{"formula": "LaCu₂O₄", "sg": "I4₁/a", "xc": "r2SCAN", "specific isochoric heat capacity cv at T = 298 K [J/(g K)]": 0.421}